compound, space group, theory, result
Sc7As3Se, "P3m1, no. 156", DFT (r2SCAN), ρ 4.12 g/cm³; signed distance to the hull of all other phases (positive above) 126 meV/atom; atomization energy per atom 4.70 eV/atom; D(EF) 0.56 per eV per atom
Cs2TlBiSe3, "P-1, no. 2", r2SCAN+rVV10, theoretical band gap Eg 1.89 eV
TiGe2O4, "P42/mbc, no. 135", DFT (r2SCAN), ρ 4.42 g/cm³; signed distance to the hull of all other phases (positive above) 89 meV/atom; atomization energy per atom 5.52 eV/atom
RbKSn2O3(01-15), "R-3m, no. 166", DFT (r2SCAN), surface formation energy 0.47 J/m²